DFT results

LiSrO2 in P4/mmm by HSEsol+SOC => density of electronic states g(E) within roughly 0.2 eV on either side of the Fermi level 0.595 states/eV per atom, ⟨v_F⟩ 3.300 10⁵ m/s
Ga5AlPN5 in P3m1 by PET-OMat-S (machine-learned potential) => single-crystal elastic constant C44 75.46 GPa, ν_H 0.254, Vickers hardness H_V from an empirical formula 12.57 GPa, longitudinal acoustic velocity (polycrystalline average) 6.993 km/s, polycrystalline transverse sound velocity 4.018 km/s, θ_D from elastic constants 568.2 K
Fe2Ni2Ga in R-3m by r2SCAN => magnetic moment 1.33 μ_B/atom
MgBiO3 in R-3, +1% biaxial strain in the (10-10) plane by MACE-MPA-0 (machine-learned potential) (remark: without LO-TO splitting) => highest Γ-point phonon frequency 523 cm^-1
Ti4S2Se5Te in P3m1 by LDA (VWN) => density of electronic states g(E) within roughly 0.4 eV on either side of the Fermi level 0.437 states/eV per atom
CuTi3 in I4/mmm by LDA => density of electronic states g(E) within roughly 0.2 eV on either side of the Fermi level 1.482 states/eV per atom, ⟨v_F⟩ 1.822 10⁵ m/s
BaZnF4 (barium zinc fluoride) in Cmcm by HSE06 => calculated E_g (direct) 6.918 eV
RbNa2CuO2 in I4/mmm by SevenNet-l3i5 (machine-learned potential) => lowest zone-centre optic mode frequency (negative when imaginary) -27.62 cm^-1
Zn3PbTeSeS2 in Pm by LDA => mean atomic volume 23.5 Å³ per atom
vacancy-ordered double perovskite cesium hexabromozirconate by r²SCAN+rVV10 (remark: doubtful) => harmonic average of the effective mass of holes over crystal directions 1.220 m_0
CsAuH2 in R-3m by TASK => calculated band gap E_g 5.34 eV
WZnSe4 in C2/c, P = 3 GPa by rVV10 => lattice constant a 7.794 Å, b 16.23 Å, unit-cell parameter c 5.816 Å, ρ 6.634 g/cm3, average distance from each atom to its closest neighbor 2.439 Å, shortest Se–neighbor distance in the first coordination shell 2.387 Å
Cd7Sn in Fm-3m by r2SCAN => mean atomic volume 22.5 Å³ per atom
MoW3GeSi7 in P4mm by PBEsol (remark: without LO-TO splitting) => highest Γ-point phonon frequency 442 cm^-1
Hg7S5Te2 in R3m by PET-MAD-S 1.6 (machine-learned potential) => mean atomic volume 28.6 Å³ per atom
Ba3Sb2O8 in R-3m, +2.4% equibiaxial strain in (0001) by HSE06 => out-of-plane strain ε_⊥ for the (0001) orientation -1.483 %
Ti3Si in Pm-3n, same cell size and shape as V3Si by PET-OMat-S (machine-learned potential) (remark: without LO-TO splitting) => highest Γ-point phonon frequency 391 cm^-1
A-type yttrium(III) oxide, P = 8 GPa by r2SCAN => lattice constant a 3.617 Å, unit-cell parameter c 5.682 Å, ρ 5.824 g/cm3, average distance from each atom to its closest neighbor 2.241 Å, avg. NN distance at the Y site (7 neighbors) 2.335 Å; vs measured: Y2O3 (cubic, Ia-3) at ambient pressure: density 5.03 g/cm³ (theoretical density)
Cu3AsTe4 in I-42m by vdW-DF-cx => density of electronic states g(E) within roughly 0.2 eV on either side of the Fermi level 0.393 states/eV per atom
CdZnCuMgSe4 in I-4 by HSE06 => calculated band gap E_g 0.00 eV
Cs2NbOF5 in I4mm by r²SCAN+D3(BJ)-ATM => static ε_r 6.0
MnPdO2 in R-3m by PBEsol => density of electronic states g(E) within roughly 0.2 eV on either side of the Fermi level 0.514 states/eV per atom, ⟨v_F⟩ 2.609 10⁵ m/s, spin polarization ratio near the Fermi energy -43.26 %, highest spin magnetic moment among all atomic sites 1.984 μB
LaNbO4 (lanthanum orthoniobate) in P2/c by PBEsol => static ε_r 18.2; vs measured: LaNbO4 (C2/c): static permittivity 19.3 (ceramic, microwave frequency)
Sn4CuPd2 in R-3m, +1.6% equibiaxial strain in (10-10) by HSE12 => mean atomic volume 21.0 Å³ per atom
Ir2CaSiGe in I4mm by HISS => lowest zone-centre optic mode frequency (negative when imaginary) 131.7 cm^-1
C2BiO3 in C2/m, -2.4% equibiaxial strain in (100) by r²SCAN+D3(BJ) (remark: without LO-TO splitting) => highest Γ-point phonon frequency 1831 cm^-1
WNb3 in Pm-3n by HSE12 => calculated band gap E_g 0.00 eV
ZnZr2Al2 in I4/mmm by r2SCAN => ρ 5.526 g/cm3, average distance from each atom to its closest neighbor 2.843 Å, lattice constant a 3.165 Å, unit-cell parameter c 18.10 Å, avg. NN distance at the Al site (12 neighbors) 2.938 Å
NiGe2 (nickel digermanide) in Pnnm by PBEsol => B_0 123 GPa
Ga2MgSiN4 in I-42m by PET-MAD-S 1.6 (machine-learned potential) => mean atomic volume 11.0 Å³ per atom
Al2InNP2 in P3m1, P = 4 GPa by PBEsol => mean atomic volume 17.9 Å³ per atom
Bi2O2Se (bismuth oxyselenide) in I4/mmm, P = 2.5 GPa by PBEsol => calculated band gap E_g 0.51 eV